At the PBE level, a Bi dopant on a W site (BiW) (site 3 of 4) in ordered WSe1.75Te0.25 [Pm, #6] (25% Bi) (remark: doubtful) shows a net spin moment of the cell of 0.105 μB and a largest spin moment on one atom of 0.047 μB.

According to r2SCAN, a Nb dopant on a vanadium site (Nb_V) in VCr2O6 [P42/mnm, #136] (1 in 4) has a net spin moment of the cell of 20 μB and a largest spin moment on one atom of 2.456 μB.

At the r2SCAN+D3(BJ)-ATM level, a neutral Sc vacancy defect (VSc) in In2ScAlO6 [P-6m2, #187] (40-atom cell) shows a net spin moment of the cell of 3 μB and a largest spin moment on one atom of 0.676 μB.

According to WC, a neutral Sr vacancy defect (VSr) in Sr2Co2O5 [P4/mmm, #123] (36-atom cell) has a net spin moment of the cell of 23.13 μB and a largest spin moment on one atom of 2.350 μB.